Calculated properties

Compound, Symmetry, System, Method, Remark, Result
copper interstitial in amorphous Si₃N₄, -, "charge state -1, EF at midgap, averaged over the lowest-energy site of each cell", r2SCAN meta-GGA, not checked against measurements; a learned potential made the glass; the guest binds to a flaw of the glass in some cells, formation energy with μ_Cu = E(bulk Cu) 1.57 eV; insertion energy relative to an isolated Cu atom -2.32 eV
aluminum interstitial in amorphous AlN, -, "defect charge 0, energetically preferred site of each cell, arithmetic mean over cells", r2SCAN meta-GGA, not checked against measurements; a learned potential made the glass; charge or spin leaves the guest in some cells, formation energy with μ_Al = E(bulk Al) 0.99 eV; insertion energy relative to an isolated Al atom -2.59 eV
nickel monoaluminide, #221, "substitutional Fe impurity at the Ni site, rich limits from the elemental reference phases or the onset of spontaneous vacancy formation, neglecting secondary compound phases", RPBE on r2SCAN geometries, not checked against measurements, "Fe impurity formation energy in the Ni-rich limit, referenced to bulk Fe 0.70 eV; Fe impurity formation energy in the Al-rich limit, referenced to bulk Fe -0.34 eV"
an extra La atom in hydrogenated amorphous silicon carbonitride (SiCN:H) with 39% H, -, "charge +2, Fermi level at mid-gap, mean over cells' lowest sites", r2SCAN meta-GGA, not checked against measurements; the glass is a bond-switching model; the glass settled further in some cells, formation energy with μ_La = E(bulk La) 1.20 eV; insertion energy relative to an isolated La atom -2.73 eV